Within PBEsol, C<sub>2</sub>Cr<sub>3</sub>N<sub>4</sub>W<sub>3</sub> [P3m1] is found to have an electronic density of states near the Fermi level (within about 0.4 eV) of 0.685 states/eV per atom, a DOS spin polarization near E<sub>F</sub> of 31.65 % and a max. atomic spin moment m<sub>s</sub> of 2.435 Bohr magnetons. HfZrB [P21/m] (P21/m order with 64% unlike pairs) was studied in r2SCAN, where its electronic density of states near the Fermi level (within about 0.4 eV) equals 0.570 states/eV per atom and its ΔE vs. P2/m order equals 1.384 meV/atom. CoMgNi<sub>3</sub>O<sub>8</sub> [R-3m] ((11-20) biaxial strain, ε = -3%) was studied in r2SCAN+rVV10, where its electronic density of states near the Fermi level (within about 0.4 eV) equals 0.589 states/eV per atom, its E(ε) − E(0) equals 14.57 meV/atom and its average in-plane normal stress (+ tensile, − compressive) equals -8.289 GPa. As<sub>2</sub>La<sub>8</sub>S<sub>3</sub>Sb<sub>3</sub> [C2/m] (+1% [001] uniaxial strain) was studied in r2SCAN, where its electronic density of states near the Fermi level (within about 0.4 eV) equals 0.376 states/eV per atom, its E(ε) − E(0) equals 0.773 meV/atom and its σ<sub>uniaxial</sub> (tensile > 0) equals 0.816 GPa.